{"formula": "zinc-blende GaP", "sg": "#216", "case": "Ti_Ga defect, charge -1, spin 1, about Td symmetry, nucleus: Ga with 4 P at 2.33 to 2.37 Å, 3.87 Å from the atom with the most spin, mean of 12 alike", "xc": "PBEsol on HSE06 geometries", "Voronoi spin population of the atom [electrons]": 0.016}
{"formula": "corundum (Al2O3)", "case": "Cl_O-Y_Al complex, charge 0, spin 1/2, about C1 symmetry, nucleus: O with 3 Al at 1.80 to 1.91 Å and 1 Y at 2.16 Å, 2.16 Å from the atom with the most spin", "xc": "r2SCAN on HSE06 geometries", "remark": "this charge is never the stable one", "Voronoi spin population of the atom [electrons]": 0.047}
{"formula": "4H-SiC", "sg": "#186", "case": "Ru_i defect, 4H polytype, charge -1, spin 1/2, about C1 symmetry, nucleus: Ru with 4 C at 2.00 to 2.17 Å and 6 Si at 2.16 to 2.48 Å, part of the defect and with the most spin", "xc": "DD-PBE0 on HSE06 geometries", "Voronoi spin population of the atom [electrons]": 0.325}
{"formula": "diamond cubic Si", "sg": "Fd-3m", "case": "Zn on Si's site next to interstitial Li, charge 0, spin 1/2, about C1 symmetry, nucleus: Si with 3 Si at 2.33 to 2.37 Å, 1 Zn at 2.50 Å and 1 Li at 2.68 Å, with the most spin", "xc": "DD-PBE0 on HSE06 geometries", "remark": "probably depends on the cell's size", "Voronoi spin population of the atom [electrons]": 0.146}
{"formula": "A-La2O3", "case": "Cr_La defect, charge 0, spin 3/2, about Cs symmetry, nucleus: La with 7 O at 2.36 to 2.80 Å, 3.97 Å from the atom with the most spin, mean of 2 alike", "xc": "DD-PBE0 on HSE06 geometries", "Voronoi spin population of the atom [electrons]": 0.005}
{"formula": "HfZrO4", "sg": "Pc", "case": "W on Hf's site next to interstitial O, polar orthorhombic phase, Hf and Zr in alternate (001) planes, charge +1, spin 1/2, about C1 symmetry, nucleus: Hf with 7 O at 2.02 to 2.25 Å, 3.14 Å from the atom with the most spin", "xc": "r2SCAN on HSE06 geometries", "remark": "this charge is never the stable one", "Voronoi spin population of the atom [electrons]": -0.004}
{"formula": "HfO2", "sg": "#29", "case": "F_O-F_O complex, charge -1, spin 1/2, on the O site with 3 Hf at a mean 2.10 Å and the O site with 4 Hf at a mean 2.18 Å, about C1 symmetry, nucleus: Hf with 6 O at 2.07 to 2.42 Å, with the most spin", "xc": "PBEsol on HSE06 geometries", "remark": "this charge is never the stable one; the electron may be partly the host's own", "Voronoi spin population of the atom [electrons]": 0.182}
{"formula": "HfSiO4", "sg": "#141", "case": "Co_Hf defect, charge -2, spin 3/2, about Cs symmetry, nucleus: Co with 6 O at 2.05 to 2.33 Å, part of the defect and with the most spin", "xc": "DD-PBE0 on HSE06 geometries", "Voronoi spin population of the atom [electrons]": 2.815}
{"formula": "cubic Y2O3", "sg": "#206", "case": "Co_Y defect, charge -2, spin 1, on the Y site with 6 O at a mean 2.28 Å, about C1 symmetry, nucleus: Y with 6 O at 2.23 to 2.34 Å, 3.28 Å from the atom with the most spin", "xc": "DD-PBE0 on HSE06 geometries", "Voronoi spin population of the atom [electrons]": -0.038}
{"formula": "monoclinic Ga2O3", "case": "C_O-Cl_O complex, charge 0, spin 1/2, on the O site with 3 Ga at a mean 1.91 Å and the O site with 4 Ga at a mean 2.01 Å, about Cs symmetry, nucleus: C with 4 Ga at 1.91 to 2.19 Å, part of the defect and with the most spin", "xc": "r2SCAN on HSE06 geometries", "remark": "this charge is never the stable one", "Voronoi spin population of the atom [electrons]": 0.659}
{"formula": "zinc-blende GaAs", "sg": "#216", "case": "B_Ga-O_As complex, charge 0, spin 1/2, about C3v symmetry, nucleus: Ga with 4 As at 2.44 to 2.49 Å, 3.9 Å from the atom with the most spin, mean of 6 alike", "xc": "r2SCAN on HSE06 geometries", "remark": "this charge is never the stable one", "Voronoi spin population of the atom [electrons]": 0.007}
{"formula": "monoclinic ZrO2", "case": "Hf_Zr-Y_Zr complex, charge +1, spin 1, about C1 symmetry, nucleus: Hf with 7 O at 2.04 to 2.26 Å, part of the defect, 3.83 Å from the atom with the most spin", "xc": "PBEsol on HSE06 geometries", "Voronoi spin population of the atom [electrons]": 0.000}
{"formula": "wurtzite GaN", "sg": "P63mc", "case": "Au on Ga's site, charge -1, spin 1/2, about C3v symmetry, nucleus: Au with 4 N at 2.15 to 2.22 Å, part of the defect and with the most spin", "xc": "PBEsol on HSE06 geometries", "Voronoi spin population of the atom [electrons]": 0.370}
{"formula": "tetragonal GeO2", "case": "As_Ge-v_Ge complex, charge -2, spin 1/2, about C1 symmetry, nucleus: O with 2 Ge at 1.77 Å, 2.79 Å from the atom with the most spin", "xc": "r2SCAN on HSE06 geometries", "Voronoi spin population of the atom [electrons]": 0.036}
{"formula": "wurtzite AlN", "case": "Hf_Al-Zn_Al complex, charge -1, spin 1/2, about Cs symmetry, nucleus: Zn with 4 N at 2.00 to 2.05 Å, part of the defect, 3.05 Å from the atom with the most spin", "xc": "r2SCAN on HSE06 geometries", "Voronoi spin population of the atom [electrons]": 0.000}
{"formula": "zinc-blende InP", "case": "P_In-P_In complex, charge +1, spin 1/2, about C1 symmetry, nucleus: In with 4 P at 2.54 to 2.61 Å, 6.35 Å from the atom with the most spin", "xc": "r2SCAN on HSE06 geometries", "remark": "this charge is never the stable one", "Voronoi spin population of the atom [electrons]": 0.015}
{"formula": "wurtzite ZnO", "sg": "#186", "case": "Ag_Zn-Si_Zn complex, charge +2, spin 1/2, about C1 symmetry, nucleus: Zn with 4 O at 1.96 to 1.98 Å, 3.1 Å from the atom with the most spin", "xc": "HSE06", "Voronoi spin population of the atom [electrons]": 0.008, "l = 0 projected spin population in the atom's PAW sphere [electrons]": -0.002, "integrated d spin density inside the atomic PAW sphere [electrons]": 0.009}
{"formula": "diamond-cubic Ge", "sg": "Fd-3m", "case": "Bi on Ge's site next to P on Ge's site, at the measured lattice, charge +1, spin 1/2, about Cs symmetry, nucleus: Ge with 3 Ge at 2.43 Å and 1 Bi at 2.70 Å, 4.48 Å from the atom with the most spin", "xc": "r2SCAN on HSE06 geometries", "remark": "this charge is never the stable one", "Voronoi spin population of the atom [electrons]": 0.068}
{"formula": "tetragonal TiSrO3", "case": "Re_Ti defect, charge +2, spin 1/2, about C1 symmetry, nucleus: Re with 6 O at 1.84 to 1.96 Å, part of the defect and with the most spin", "xc": "r2SCAN on HSE06 geometries", "remark": "some of the distortion may be the host's own", "Voronoi spin population of the atom [electrons]": 0.597}
{"formula": "beta-Si3N4", "case": "Si_N-Ti_Si complex, charge +2, spin 3/2, on the N site with 3 Si at a mean 1.74 Å, about Cs symmetry, nucleus: Si with 4 N at 1.73 to 1.75 Å, 4.14 Å from the atom with the most spin, mean of 2 alike", "xc": "r2SCAN on HSE06 geometries", "remark": "the ground state is unsure", "Voronoi spin population of the atom [electrons]": 0.008}
{"formula": "cassiterite (SnO2)", "case": "Mo_Sn defect, charge 0, spin 1, about C2h symmetry, nucleus: Mo with 6 O at 2.01 to 2.06 Å, part of the defect and with the most spin", "xc": "DD-PBE0 on HSE06 geometries", "Voronoi spin population of the atom [electrons]": 1.616}
{"formula": "α-quartz SiO2", "case": "B_Si-Li_i complex, charge +1, spin 1/2, about C1 symmetry, nucleus: Si with 4 O at 1.59 to 1.67 Å, 1.67 Å from the atom with the most spin", "xc": "HSE06", "Voronoi spin population of the atom [electrons]": -0.009, "l = 0 projected spin population in the atom's PAW sphere [electrons]": -0.004, "p-projected spin magnetization within the atom's PAW sphere [electrons]": -0.010}